Simulation summary

r2SCAN+rVV10 gives Cu_3/CH3–Si(111) (one CH3 on each top-layer Si atom) (lowest form found, unreacted with the surface) (remark: this method missed its lab check; may include a change of the surface itself) a formation energy per metal atom (reference: bulk metal) of 2.48 eV and an average energy per atom needed to remove all atoms of the cluster from the surface to vacuum as free atoms of 1.66 eV.